First-principles data

Within r2SCAN, Sc2Ag in Pnma is found to have an incompressibility of 75 GPa.
MnPd5In4 in P4/mmm was studied in r2SCAN, where its average atomic basin volume of manganese from Bader analysis equals 11.7 Å3, its average atomic basin volume of palladium from Bader analysis equals 18.6 Å3 and its average atomic basin volume of indium from Bader analysis equals 16.2 Å3.
Cs3Al2F9 in P63/mmc was studied in HSE06, where its calculated energy band gap equals 9.2 eV.
Within r2SCAN, ScMgPtAu in F-43m is found to have a C11 of 155 GPa, a C12 of 106 GPa and a C44 of 55.0 GPa.
Within r2SCAN, ZrAu5 in P-62m is found to have a L* (CIELAB colour) of 74, a CIELAB a* of 0.00, a b* value of 3 and a chroma in the CIE L*a*b* colour space of 3.
Within r2SCAN, LaTc2Al2B in P4/mmm is found to have an intensity reflection coefficient at 450 nm of 37 %, an intensity reflection coefficient at 550 nm of 42 %, an intensity reflection coefficient at 633 nm of 54 % and an intensity reflection coefficient at 650 nm of 54 %.
HfNi2Pt in Cmcm was studied in r2SCAN, where its absolute value of eQV_zz/h at the nickel nucleus equals 11.6 MHz and its highest NQR transition frequency for Ni equals 6.24 MHz.
Within r2SCAN, TiV4Mn in C2/m is found to have a Ti 3d orbital occupancy per atom of 3.0, a barycentre of the filled part of the Ti 3d band referenced to the Fermi energy of -1.59 eV, a V 3d orbital occupancy per atom of 4.0, a barycentre of the filled part of the V 3d band referenced to the Fermi energy of -1.29 eV, a Mn 3d orbital occupancy per atom of 5.8 and a barycentre of the filled part of the Mn 3d band referenced to the Fermi energy of -2.09 eV.
Within r2SCAN, the 121Sb Mössbauer spectrum of LaPd2BiSb in P4/nmm is found to have an antimony isomer shift referenced to InSb of 1.94 mm/s, a quadrupolar coupling constant at the Sb nucleus of -0.22 mm/s, a zz component of the Sb electric-field-gradient tensor in its principal axis system of 0.50 ×10²¹ V/m² and an EFG asymmetry (Sb) of 0.00.
RbK3O(NO2)2 in Immm was studied in HSE06, where its calculated energy band gap equals 1.4 eV.
Within r²SCAN+rVV10 shifted to the HSE06 gap, SrSnTe2 in P4/mmm is found to have a calculated onset energy in excess of the band gap Eg of 0.13 eV, a lowest photon energy with direct absorption coefficient α_dir ≥ 10 μm⁻¹ of 1.28 eV, a linear absorption coefficient (direct transitions, 589 nm) of 88 per μm and a limiting efficiency of a 0.5-micrometre-thick solar cell based on the direct absorption spectrum of 21.9 %.
Mn2RuPt9 in P4/mmm was studied in r2SCAN, where its 3d-projected local density of states at the Fermi level per eV per manganese atom equals 0.11, its 4d-projected local density of states at the Fermi level per eV per ruthenium atom equals 0.84 and its 5d-projected local density of states at the Fermi level per eV per platinum atom equals 0.71.
Ag6AuBi in P-6m2 was studied in r2SCAN, where its zz component of the Bi electric-field-gradient tensor in its principal axis system equals -10.3 ×10²¹ V/m², its EFG asymmetry (Bi) equals 0.00, its absolute value of eQV_zz/h at the bismuth nucleus equals 105 MHz and its highest NQR transition frequency for Bi equals 17.5 MHz.
Within r²SCAN+rVV10, Tl3ScSb2S6 in C2/m is found to have an average atomic basin volume of thallium from Bader analysis of 28.6 Å3, an average atomic basin volume of scandium from Bader analysis of 10.5 Å3, an average atomic basin volume of antimony from Bader analysis of 19.8 Å3 and an average atomic basin volume of sulfur from Bader analysis of 26.6 Å3.
Within r²SCAN+rVV10, Rb2GeS3 in C2/m is found to have a splitting of the top two valence bands of 0.00 eV.
Within r2SCAN, Ca7Ge3N2 in Cmmm is found to have a zz component of the N electric-field-gradient tensor in its principal axis system of 0.71 ×10²¹ V/m², an EFG asymmetry (N) of 0.08, an absolute value of eQV_zz/h at the nitrogen nucleus of 0.350 MHz and a highest NQR transition frequency for N of 0.269 MHz.
Tl2PaCl7 in C2/c was studied in r²SCAN+rVV10, where its Cl 3p orbital occupancy per atom equals 5.3 and its DOS-weighted average of E − E_VBM over occupied Cl 3p states equals -1.69 eV.
Within r²SCAN+rVV10 shifted to the HSE06 gap, Ge2SiF8 in C2/m is found to have a n (λ = 589 nm, E nearly ⊥ ab) of 1.58, a b-axis refractive index at 589 nm of 1.63 and a refractive index at 589 nm in a direction 6° from the a axis of 1.63.
Within r²SCAN+rVV10, magnesium indium selenide in R-3m is found to have a mh (∥ ab) of 1.6 m0.
KSb in P21/c was studied in r²SCAN+rVV10, where its C11 equals 28.9 GPa, its C12 equals 10.8 GPa, its C13 equals 10.3 GPa, its C22 equals 36.0 GPa, its C23 equals 10.9 GPa and its C33 equals 32.9 GPa.
Within r2SCAN, VNiGa in P63/mmc is found to have a V/N of 13 Å³ per atom.
K2Ca3Cl8 in C2/m was studied in r²SCAN with spin–orbit coupling, where its spin splitting of the valence band equals 0.00 meV, its VB spin-splitting coefficient α equals 0.00 eV Å, its CB spin splitting equals 0.00 meV and its conduction band spin splitting parameter αc equals 0.00 eV Å.
Y2Pd4SnGe3 in P-4m2 was studied in r2SCAN, where its Sn 5p orbital occupancy per atom equals 2.7, its barycentre of the filled part of the Sn 5p band referenced to the Fermi energy equals -3.70 eV, its Ge 4s orbital occupancy per atom equals 1.4, its barycentre of the filled part of the Ge 4s band referenced to the Fermi energy equals -9.06 eV, its Ge 4p orbital occupancy per atom equals 2.9 and its barycentre of the filled part of the Ge 4p band referenced to the Fermi energy equals -3.40 eV.
Within r2SCAN, Pd5GeSb in P4/mmm is found to have a plasma frequency ωp of 4.25 eV, an rms Fermi velocity ⟨v_F²⟩^(1/2) of 5.41 ×10⁵ m/s, a ρ·λ of 15.6 ×10⁻¹⁶ Ω m², a lowest Drude plasma frequency of 4.11 eV, a max. plasma freq. of 4.32 eV and a product of bulk resistivity and mean free path (ρ0λ) along the optimal axis of 14.9 ×10⁻¹⁶ Ω m².
C12H6Br4 in C2/c was studied in r²SCAN+rVV10, where its splitting of the top two valence bands equals 0.00 eV.
LaPtAu4 in R3m was studied in r2SCAN, where its average Bader charge of La equals 1.75 e, its average Bader charge of Pt equals -0.49 e and its average Bader charge of Au equals -0.32 e.
MnZn2H5 in Imm2 was studied in r2SCAN, where its me* equals 1.90 m0.
Within r2SCAN, ErNi2P2 in I4/mmm is found to have a 5d-projected local density of states at the Fermi level per eV per erbium atom of 0.27, a 3d-projected local density of states at the Fermi level per eV per nickel atom of 0.34 and a 3p-projected local density of states at the Fermi level per eV per phosphorus atom of 0.17.
Y3Mg3Rh2Zn in P-62m was studied in r2SCAN, where its density of states at the Fermi energy equals 0.60 per eV per atom.
Within r²SCAN+U, Cr2Am(P2O7)2 in P-1 is found to have a zz component of the Cr electric-field-gradient tensor in its principal axis system of 0.61 ×10²¹ V/m², an EFG asymmetry (Cr) of 0.32, an absolute value of eQV_zz/h at the chromium nucleus of 2.23 MHz and a highest NQR transition frequency for Cr of 1.13 MHz.
Mg3RhPd in Cmcm was studied in r2SCAN, where its real part of the dielectric constant at a wavelength of 633 nm equals -7.9 and its imaginary part of the relative permittivity at 633 nm equals 15.
Within r2SCAN, Co3Ir in P-6m2 is found to have a Co 3d orbital occupancy per atom of 7.7, a barycentre of the filled part of the Co 3d band referenced to the Fermi energy of -2.66 eV, an Ir 5d orbital occupancy per atom of 8.0 and a barycentre of the filled part of the Ir 5d band referenced to the Fermi energy of -3.73 eV.